Calculated properties

Cleavage through a sheet of interstitial B in the (100) plane of Mo (space group Im-3m) (2.52 B per nm² or 1 per 4 primitive cells of the plane, neutral cell, cut between atomic planes 1.58 Å apart) was studied in r²SCAN (remark: r2SCAN probably overstates the clean faces' magnetism), where its rigid separation energy (at a rigid opening of 2.2 Å) equals 5.889 J/m² and its rigid separation energy (rigidly separated, far apart) equals 6.888 J/m².
(10-10) cleavage through a layer of interstitial O in TaN (tantalum nitride) (space group P-6m2) (WC-type, 1/4 O per primitive surface cell (2.95 per nm²), neutral, cleavage plane between layers spaced 1.70 Å, one side N-terminated, the other Ta-terminated) was studied in r²SCAN (remark: r2SCAN probably overstates the clean faces' magnetism), where its rigid separation energy (at a rigid opening of 0.25 Å) equals 0.669 J/m², its rigid separation energy (at a rigid opening of 0.45 Å) equals 1.658 J/m², its rigid separation energy (at a rigid opening of 0.65 Å) equals 2.670 J/m², its rigid separation energy (at a rigid opening of 0.9 Å) equals 3.742 J/m², its rigid separation energy (at a rigid opening of 1.4 Å) equals 4.869 J/m² and its rigid separation energy (at a rigid opening of 2.2 Å) equals 5.335 J/m².
Decohesion between adjacent (311) planes in CeO2 (ceria) (space group Fm-3m) (CaF2-type, interlayer spacing 0.82 Å at the cut, O termination on both faces) was studied in r²SCAN, where its rigid separation energy (at a rigid opening of 0.15 Å) equals 0.128 J/m², its rigid separation energy (at a rigid opening of 0.3 Å) equals 0.443 J/m², its rigid separation energy (at a rigid opening of 0.45 Å) equals 0.864 J/m², its rigid separation energy (at a rigid opening of 0.6 Å) equals 1.331 J/m², its rigid separation energy (at a rigid opening of 0.64 Å) equals 1.458 J/m² and its rigid separation energy (at a rigid opening of 0.8 Å) equals 1.961 J/m².
Decohesion between adjacent (01-12) planes in SiO2 (silica) (space group P3121) (α-quartz, O/Si termination pair, cut between layers 0.23 Å apart) was studied in r²SCAN (remark: the indices depend on the axes' setting, which may be turned 180° about c from the usual one), where its rigid separation energy (at a rigid opening of 0.15 Å) equals 0.238 J/m², its rigid separation energy (at a rigid opening of 0.3 Å) equals 0.805 J/m², its rigid separation energy (at a rigid opening of 0.45 Å) equals 1.537 J/m², its rigid separation energy (at a rigid opening of 0.6 Å) equals 2.332 J/m², its rigid separation energy (at a rigid opening of 0.8 Å) equals 3.380 J/m² and its rigid separation energy (at a rigid opening of 1.05 Å) equals 4.559 J/m².